{"compound": "ordered Ba₂.₅Sr₁.₅Ni", "space_group": "#72", "method": "DFT-r2SCAN", "average volume per atom [Å^3/atom]": 50}
{"compound": "Ba₂DyAg₅S₆", "space_group": "#12", "method": "DFT-r2SCAN", "me* [mₑ]": 0.56}
{"compound": "Mo12NiSi3", "space_group": "Pmmm", "method": "DFT-r2SCAN", "Bader partial charge averaged over Mo sites [e]": 0.21, "Bader partial charge averaged over Ni sites [e]": -0.57, "Bader partial charge averaged over Si sites [e]": -0.64}
{"compound": "La6Sn2TeSe3", "space_group": "C2/m", "method": "r2SCAN+rVV10", "g(EF) [per eV per atom]": 0.38}
{"compound": "SrNiTeO₆", "space_group": "#149", "method": "r2SCAN+U", "K/G": 2.04, "longitudinal wave velocity [km/s]": 5.97, "transverse sound velocity [km/s]": 3.25, "Debye sound velocity vD [km/s]": 3.63, "Debye temp. [K]": 457, "κph,min [W/(m K)]": 1.2}
{"compound": "CuSnTe₂", "space_group": "#10", "method": "r2SCAN+rVV10", "average Bader volume of Cu [Å3]": 15.9, "average Bader volume of Sn [Å3]": 23.0, "average Bader volume of Te [Å3]": 36.9}
{"compound": "NaZnF4", "space_group": "P21/c", "method": "DFT-HSE06", "calculated lowest direct bandgap [eV]": 1.98}
{"compound": "ordered Sr₀.₅Ca₀.₅TiO₃", "space_group": "#63", "method": "r2SCAN shifted to the HSE06 gap", "refractive index at 589 nm for light polarized along a": 2.31, "nb(589 nm)": 2.34, "RI at 589 nm (along c)": 2.31}
{"compound": "Li₃Mn₃TiO₈", "space_group": "#2", "method": "r2SCAN+U", "μ_0M_s [T]": 0.31}
{"compound": "CaAg₁₂", "space_group": "#139", "method": "DFT-r2SCAN", "plasma energy [eV]": 6.57, "square root of the mean-square Fermi velocity [×10⁵ m/s]": 10.6, "product of resistivity and mean free path [×10⁻¹⁶ Ω m²]": 12.6, "ωp,min [eV]": 6.44, "largest principal value of ωp [eV]": 6.63, "ρλ along the most favorable axis [×10⁻¹⁶ Ω m²]": 12.6}
{"compound": "V₄Mo₃Cr₂", "space_group": "#12", "method": "DFT-r2SCAN", "intensity reflection coefficient at 450 nm [%]": 58, "intensity reflection coefficient at 550 nm [%]": 61, "intensity reflection coefficient at 633 nm [%]": 60, "intensity reflection coefficient at 650 nm [%]": 60}
{"compound": "Ca₂ZnO₃", "space_group": "#36", "method": "DFT-r2SCAN", "ΔE(VB1–VB2) [eV]": 0.04}